{"formula": "Ag4Zn3Al2", "sg": "P-1", "xc": "DFT-r2SCAN", "G-modulus [GPa]": 44.2, "modulus of elasticity [GPa]": 116, "Poisson's ratio ν": 0.32, "mass density [g/cm³]": 8.02, "modulus of hydrostatic compression [GPa]": 105, "elastic anisotropy index Aᵁ": 0.31}
{"formula": "Na₂Ru₂O₇", "sg": "#12", "xc": "DFT-r2SCAN", "maximum local spin magnetic moment μ_spin within a sphere [Bohr magnetons]": 0.65}